{"compound": "clean (010) face of orthorhombic NiSi (Pnma, shortest axis b)", "system": "I atom (bonded to 2 Ni of the surface) of reacted HfI4 (split into HfI2 (on Ni and Si), I (on Ni) and I (on Si)), coverage 0.89 × 10¹⁴ cm⁻²", "method": "PBEsol ΔSCF on r2SCAN+rVV10 geometries", "remark": "not checked against measurements; the thin slab distorts; the surface is metastable, as it has a lower form; other products may be lower", "I 3d5/2 binding energy shift relative to I bonded to Hf in gas-phase HfI4 (work function of the adsorbate-free surface added) [eV]": -2.58}
{"compound": "uncovered (110) face of molybdenum", "system": "I atom (bonded to 3 Mo of the surface; one of 4 alike) of reacted SiI4 (split into Si (on Mo) and 4 × I (on Mo)), coverage 0.89 × 10¹⁴ cm⁻²", "method": "RPBE ΔSCF on r2SCAN+rVV10 geometries", "remark": "not checked against measurements; other products may be lower", "I 3d5/2 binding energy shift relative to I bonded to Si in gas-phase SiI4 (work function of the adsorbate-free surface added) [eV]": -1.87}
{"compound": "uncovered (0001) face of cobalt", "system": "I atom (bonded to Hf, and to 2 Co of the surface; one of 3 alike) of intact adsorbed HfI4, coverage 1.19 × 10¹⁴ cm⁻²", "method": "PBEsol ΔSCF on r2SCAN+rVV10 geometries", "remark": "not checked against measurements", "I 3d5/2 binding energy shift relative to I bonded to Hf in gas-phase HfI4 (work function of the adsorbate-free surface added) [eV]": -1.25}
{"compound": "bare (100) face of TiN", "system": "I atom (bonded to H, and to Ti of the surface) of intact adsorbed HI, coverage 0.86 × 10¹⁴ cm⁻²", "method": "r2SCAN ΔSCF on r2SCAN+rVV10 geometries", "remark": "not checked against measurements; at best metastable, as a reacted form is lower", "I 3d5/2 binding energy shift relative to I bonded to H in gas-phase HI (work function of the adsorbate-free surface added) [eV]": -3.52, "I 3d5/2 BE shift, initial-state part (adsorbate-free surface WF added, reference: I bonded to H in gas-phase HI) [eV]": 0.18, "I 3d5/2 BE shift due to final-state effects, referenced to I bound to H in HI vapor (WF of the adsorbate-free surface added to the BE) [eV]": -3.70}
{"compound": "hydroxylated anatase TiO2(001), with 4.7 terminal OH per nm²", "system": "I atom (in HI2OTi; bonded to Ti; accepting an H bond from O; one of 2 alike) of the adsorbed product of the step O-TiI3* + H2O → O-TiI2(OH)* + HI (earlier: TiI4 binds at O-H and loses I as HI), coverage 0.78 per nm²", "method": "HSE06 ΔSCF on r2SCAN+rVV10 geometries", "remark": "not checked against measurements; the real surface's full reconstruction is left out; the product may have lower forms", "core-level I 3d5/2 binding-energy shift (relative to I bonded to Ti in gaseous titanium tetraiodide) [eV]": -1.59}
{"compound": "amorphous Si2N2O surface bearing 1.7 NH2, 3.4 OH and 3.4 NH nm⁻²", "system": "I atom (bonded to Hf; accepting an H bond from N; one of 3 alike) of intact adsorbed HfI4, coverage 0.85 × 10¹⁴ cm⁻²", "method": "PBEsol ΔSCF on r2SCAN+rVV10 geometries", "remark": "not checked against measurements; one small patch, and a learned potential made the glass; the surface is metastable, as it has a lower form; a bond of the surface opens", "I 3d5/2 XPS chemical shift referenced to the I atom bonded to Hf in the free HfI4 molecule [eV]": -2.50}